DFT results

crystal & case & method & remark & result \\
\hline
S at a subsurface interstitial site of FM Ni(100) & 1.8 S nm⁻², minimum-energy site for 2.15 Å ≤ depth ≤ 4.3 Å & rev-vdW-DF2 & this method missed its lab check on pure metals; a host atom moved far off its site & absorption energy (μ_S = E(H2S) − E(H2), gas-phase references, exothermic negative) 1.24 eV; energy relative to the S adatom 4.06 eV \\
α-cristobalite SiO2(101) surface with 4.9 single silanol groups/nm² & reaction O-SiH(NMe2)2* + tBuOH → O-SiH(NMe2)(OtBu)* + HNMe2 (co-reactant's ligand exchange; following O-H* + SiH(NMe2)3 → O-SiH(NMe2)2* + HNMe2; the grafted Si is bonded to one O of the surface), cell area 1.63 nm² & rev-vdW-DF2//r2SCAN+rVV10 & r2SCAN+rVV10 missed its lab check on barriers; a higher saddle may lie on the way & barrier height ΔE‡ referenced to the adsorbed reactant state 1.11 eV; transition state energy E_TS referenced to the non-interacting reactants 0.28 eV; backward activation energy from the adsorbed product complex 1.02 eV; overall energy barrier including desorption (largest rise from any state to a subsequent one) 1.11 eV \\
In(OH)2(H2O)-PH2 + H2O2 reaction in water (In–P bond oxidation, cluster model of InP) & 1 further explicit water, etchant at 1 mol/L, multistep oxidation & ωB97M-V/SMD//B3LYP-D4 & this method missed its lab check; includes the metal's uptake of water; the metal may hold too few waters & ΔE_elec of the reactant complex vs. separated reactants -65.9 kJ/mol; electronic energy of the first intermediate relative to the separated reactants (with the bond whole and no new group other than water on the metal after the oxidant has split) -375.4 kJ/mol; second-transition-state electronic energy ΔE measured from the isolated reactants (In–O bond making) -365.1 kJ/mol; electronic energy of the second intermediate relative to the separated reactants (with the bond whole and a new group other than water on the metal after the oxidant has split) -377.4 kJ/mol; E(TS3) − E(separated reactants) for the step with 2 H transfers -338.1 kJ/mol; electronic energy of the third intermediate relative to the separated reactants (with the bond whole and a new group other than water on the metal after the oxidant has split) -346.3 kJ/mol \\
β-Si3N4 & hafnium substituting for silicon neighboring germanium substituting for silicon, most favourable atomic arrangement for each defect charge & DD-r2SCAN & the pair may not be bound; its two charges lie on unlike sites or axes; not checked against measurements & transition level (0/−2) above E_v 5.01 eV; dε(0/-2)/dP, referenced to the VBM 1 meV/GPa; pressure coefficient of E_C − ε(0/-2) 13 meV/GPa \\